| Compound | Symmetry | Case | Method | Remark | Result | experiment |
|---|---|---|---|---|---|---|
| W3Ta4Mo5 | Imm2 | - | r2SCAN+SOC | - | electronic density of states near the Fermi level (within about 0.4 eV) 0.480 states/eV per atom; ΔE_mix vs. Fm-3m WMo₃ and Fm-3m WTa₃ -106.4 meV per atom | - |
| RuFeSc₂ | P4/mmm, tetragonal | - | WC | - | electronic density of states near the Fermi level (within about 0.4 eV) 1.171 states/eV per atom; near-EF spin polarization -53.88 %; largest local magnetic moment (spin contribution) 1.283 μB | - |
| Si₅C₃Ge₂ | Imm2, orthorhombic | - | DFT-HSE06 | - | electronic density of states near the Fermi level (within about 0.4 eV) 0.128 states/eV per atom | - |
| Si₁₀GeC | Cm, monoclinic | - | GFN1-xTB (tight binding) | - | electronic density of states near the Fermi level (within about 0.4 eV) 0.124 states/eV per atom; ΔE_mix vs. P3m1 Si₅C and P3m1 Si₅Ge -16.50 meV per atom | - |
| RhLa | P2₁/m, monoclinic | - | r2SCAN+SOC | - | electronic density of states near the Fermi level (within about 0.4 eV) 0.459 states/eV per atom | - |
| Al₆Ir₂CoNbTi₂ | Amm2, orthorhombic | - | SCAN | - | electronic density of states near the Fermi level (within about 0.4 eV) 0.466 states/eV per atom | - |
| In₄SiGeS₂Te₄ | Amm2, orthorhombic | external pressure of 1.5 GPa | DFT-r2SCAN | doubtful: this method may have relaxed the cell to another structure than the given one | electronic density of states near the Fermi level (within about 0.4 eV) 0.379 states/eV per atom | - |
| Ti₂TaSi₃C₆ | P3m1, trigonal | - | MS2 | doubtful: the average over energy may be far from the value at the Fermi level itself, and can even change the other way | electronic density of states near the Fermi level (within about 0.4 eV) 0.262 states/eV per atom | - |
| face-centered cubic Rh | - | - | DFT (LDA) | - | electronic density of states near the Fermi level (within about 0.4 eV) 1.329 states/eV per atom | - |
| GaGd₃O | P-4m2, tetragonal | constrained to the Gd₃AlO lattice | DFT-r2SCAN | - | electronic density of states near the Fermi level (within about 0.4 eV) 0.555 states/eV per atom; largest local magnetic moment (spin contribution) 7.101 μB | - |
| L10 MnPd | P4/mmm | - | DFT (LDA) | - | electronic density of states near the Fermi level (within about 0.4 eV) 0.646 states/eV per atom; largest local magnetic moment (spin contribution) 3.472 μB | MnPd (CuAuI type, P4/mmm): ordered moment 4.4 μB (for Mn, 298 K, neutron diffraction) |
| WNiS₄ | P2/c, monoclinic | - | HSEsol | doubtful: a missing or small moment may come from starting with too little spin, or none | electronic density of states near the Fermi level (within about 0.4 eV) 0.391 states/eV per atom | - |
| Ti₄Si₃C | Pm-3m, cubic | - | LDA (VWN) | - | electronic density of states near the Fermi level (within about 0.4 eV) 0.339 states/eV per atom | - |
| V₂Nb₄CN₅ | P3m1, trigonal | - | SCAN | - | electronic density of states near the Fermi level (within about 0.4 eV) 0.327 states/eV per atom | - |
| AuWSe₄ | P2/m, monoclinic | - | r2SCAN+rVV10 | - | electronic density of states near the Fermi level (within about 0.4 eV) 0.400 states/eV per atom | - |
| IrRu₅CrTi | Amm2, orthorhombic | - | DFT-PBEsol | - | electronic density of states near the Fermi level (within about 0.4 eV) 1.031 states/eV per atom; G_VRH 150.9 GPa; polycrystalline Young's modulus (Hill) 387.5 GPa; highest Γ-point phonon frequency of the simulation cell 247.0 1/cm; ΔE_mix vs. P4/mmm TiCrIr₆ and P4/mmm TiCrRu₆ -15.51 meV per atom; Poisson's ratio νH in the Hill approximation 0.284 | - |
| Os₆Mo₂CrSi₃ | Immm, orthorhombic | - | OFR2 | - | electronic density of states near the Fermi level (within about 0.4 eV) 0.848 states/eV per atom | - |
| Mo₉W₂Nb | Immm, orthorhombic | +1.5% equibiaxial strain in (010) | MN15-L | - | electronic density of states near the Fermi level (within about 0.4 eV) 0.588 states/eV per atom | - |
| Cd₂SnSiBi₄ | I-4, tetragonal | - | DFT-r2SCAN | - | electronic density of states near the Fermi level (within about 0.4 eV) 0.103 states/eV per atom; highest Γ-point phonon frequency of the simulation cell 287.1 1/cm | - |
| Al₃Cu₂CoCa₃Sr₃ | Cm, monoclinic | external pressure of 2 GPa | DFT-HSE06 | - | electronic density of states near the Fermi level (within about 0.4 eV) 0.692 states/eV per atom | - |
| Sc₅ZrC₃ | Cm, monoclinic | - | DFT-r2SCAN | - | electronic density of states near the Fermi level (within about 0.4 eV) 0.631 states/eV per atom; highest Γ-point phonon frequency of the simulation cell 575.8 1/cm; ΔE_mix vs. R-3m Sc₂C and R-3m Zr₂C 0.365 meV per atom | - |
| Ti₄ScHf₃P₄ | I4mm, tetragonal | - | DFT-PBEsol | - | electronic density of states near the Fermi level (within about 0.4 eV) 0.542 states/eV per atom; G_VRH 96.80 GPa; polycrystalline Young's modulus (Hill) 241.9 GPa; highest Γ-point phonon frequency of the simulation cell 397.1 1/cm; ΔE_mix vs. P4/nmm ScTiP and P4/nmm HfTiP -5.248 meV per atom; Poisson's ratio νH in the Hill approximation 0.250 | - |
| Ni₂CaP₂ | Fmmm, orthorhombic | constrained to the SmNi₂P₂ lattice | DFT-HSE06 | - | electronic density of states near the Fermi level (within about 0.4 eV) 0.333 states/eV per atom | - |
| ZnCd3As8 | P-3m1 | - | DFT-PBEsol | - | electronic density of states near the Fermi level (within about 0.4 eV) 0.380 states/eV per atom; G_VRH 21.15 GPa; polycrystalline Young's modulus (Hill) 56.31 GPa; elastic stiffness c11 98.08 GPa; elastic stiffness c12 32.93 GPa; elastic stiffness c13 40.35 GPa | - |
| Sn₂Au₄SrBa₃ | C2, monoclinic | - | rev-vdW-DF2 | - | electronic density of states near the Fermi level (within about 0.4 eV) 0.421 states/eV per atom | - |
| GaAl₂Zr₆C₃ | C2/m, monoclinic | - | AM05 | - | electronic density of states near the Fermi level (within about 0.4 eV) 0.417 states/eV per atom | - |
| CrB2 | P63/mmc | - | DFT-r2SCAN | - | electronic density of states near the Fermi level (within about 0.4 eV) 0.354 states/eV per atom | - |
| RhTi | Cmcm, orthorhombic | - | r2SCAN+SOC | - | electronic density of states near the Fermi level (within about 0.4 eV) 0.903 states/eV per atom | - |
| Cu₂Ag₂CaSrSi₄ | C222, orthorhombic | - | DFT-PBEsol | - | electronic density of states near the Fermi level (within about 0.4 eV) 0.320 states/eV per atom; G_VRH 49.37 GPa; polycrystalline Young's modulus (Hill) 125.7 GPa; highest Γ-point phonon frequency of the simulation cell 412.5 1/cm; ΔE_mix vs. I-4m2 SrAgCuSi₂ and I-4m2 CaAgCuSi₂ 3.810 meV per atom; Poisson's ratio νH in the Hill approximation 0.273 | - |
| MgInGa4S8 | F-43m | -3% uniaxial strain along [111], other dimensions held | PBEsol+D3(BJ) | - | electronic density of states near the Fermi level (within about 0.4 eV) 0.174 states/eV per atom | - |
| MnCo | Pm-3m, cubic | - | r2SCAN+rVV10 | - | electronic density of states near the Fermi level (within about 0.4 eV) 0.725 states/eV per atom; near-EF spin polarization 75.02 %; largest local magnetic moment (spin contribution) 3.059 μB | - |
| Au₄Ru₂Sc₃Zr₃ | I4/mmm, tetragonal | - | DFT (LDA) | - | electronic density of states near the Fermi level (within about 0.4 eV) 0.783 states/eV per atom | - |